We ran RPBE on rescaled rev-vdW-DF2 geometries on a substitutional Ir impurity at a lattice site 4.6 Å beneath the (100) surface of Mo (remark: the same calculation in rev-vdW-DF2 missed its lab check on pure metals) and found that its substitution energy of Ir for Mo relative to bulk Ir and bulk Mo is 0.08 eV.
When Sn substituting for one N atom 4.3 Å below the (100) surface of TiN is calculated with rev-vdW-DF2 (remark: this method missed its lab check on pure metals), the substitution energy (Sn taken from solid α-Sn, N returned to gaseous NH3 minus 3/2 H2) is 10.87 eV.
We ran RPBE on rescaled rev-vdW-DF2 geometries on a single Zr-for-W substitution 5.1 Å under the terminating Si plane of tetragonal WSi2(112) (remark: the same calculation in rev-vdW-DF2 missed its lab check on pure metals) and found that its substitution energy of Zr for W relative to bulk Zr and bulk W is 0.39 eV.
We ran BEEF-vdW on rescaled rev-vdW-DF2 geometries on a substitutional Zr atom in the top layer of Cu(111) (remark: the same calculation in rev-vdW-DF2 missed its lab check on pure metals) and found that its substitution energy of Zr for Cu relative to bulk Zr and bulk Cu is 0.45 eV and its segregation energy relative to the equivalent site 4.1 Å below the surface (negative if this site is favored) is 0.00 eV.